Computed values

Calculations on an isolated slab with 8 metal-atom layers built from bulk P42/nmc Hf0.5Zr0.5O2 in the (100) orientation (uncapped, 1×2 surface supercell, Hf and Zr each occupying every other cation plane, face indexed on a 3.6 × 3.6 × 5.2 Å lattice) with r²SCAN+rVV10 (remark: this method missed its lab check; the film left that phase as it relaxed, and what it became depends on the search) yield a cation interlayer relaxation Δd_1,2 vs. bulk (counted from the surface inward, top and bottom averaged) of -34.9 %, a cation interlayer relaxation Δd_2,3 vs. bulk (counted from the surface inward, top and bottom averaged) of 38.0 %, a cation interlayer relaxation Δd_3,4 vs. bulk (counted from the surface inward, top and bottom averaged) of -26.3 % and a cation interlayer relaxation Δd_4,5 vs. bulk (counted from the surface inward, top and bottom averaged) of 31.8 %.
Calculations on a polar o-phase (Pca21) HfO2 (010) film with 4 layers of metal ions and vacuum on both sides (polarization along c, H2O adsorbed on both sides, 2 per side per 26 Å² surface cell) with r²SCAN+rVV10 (remark: not checked against measurements) yield a cation interlayer relaxation Δd_1,2 vs. bulk (counted from the surface inward, top and bottom averaged) of -1.3 % and a cation interlayer relaxation Δd_2,3 vs. bulk (counted from the surface inward, top and bottom averaged) of -0.1 %.
Calculations on a free-standing (001) film of 6 cation layers cut from monoclinic (P21/c) ZrO2 (with 1 × (O replaced by NH) on each face per 27 Å² cell) with r²SCAN+rVV10 (remark: not checked against measurements) yield a cation interlayer relaxation Δd_1,2 vs. bulk (counted from the surface inward, top and bottom averaged) of 0.9 %, a cation interlayer relaxation Δd_2,3 vs. bulk (counted from the surface inward, top and bottom averaged) of 1.4 % and a cation interlayer relaxation Δd_3,4 vs. bulk (counted from the surface inward, top and bottom averaged) of 1.2 %.
With r²SCAN+rVV10, we obtain for an unsupported (010) nanosheet of 5 cation layers taken from the θ polymorph of Al2O3 (C2/m) (indexed with a = 11.8 Å, b = 2.9 Å, c = 5.6 Å, no adsorbates) (remark: this method missed its lab check; it may have no barrier to the lower form; only metastable) a deviation of the cation interplanar spacing d_1,2 from its bulk value (planes indexed from the higher-vacuum-level surface) of 10.5 %, a deviation of the cation interplanar spacing d_2,3 from its bulk value (planes indexed from the higher-vacuum-level surface) of -8.0 %, a deviation of the cation interplanar spacing d_3,4 from its bulk value (planes indexed from the higher-vacuum-level surface) of 14.2 % and a deviation of the cation interplanar spacing d_4,5 from its bulk value (planes indexed from the higher-vacuum-level surface) of -27.3 %.